First-principles data

Q: What does HISS give for a (001) film of NbRh (about 11 Å thick, with Zr for the outermost Nb)?
A: The work function Φ is 4.19 eV.